First-principles data

Compound & Symmetry & Functional & Remark & Enthalpy of formation [eV atom⁻¹] \\
\hline
Ca2ZrSnO6 & I4/m & PBEsol & - & -2.82 \\
TaSiC$_{2}$ & P3m1 & LDA & - & 0.06 \\
Ag$_{2}$BaMgP$_{2}$O$_{8}$ & P$\bar{3}$m1 & TPSS & doubtful: it includes the strain energy of another functional's geometry & -2.11 \\
Lu$_{6}$AuHg & Pm$\bar{3}$ & AM05 & doubtful: it includes the strain energy of another functional's geometry & -0.19 \\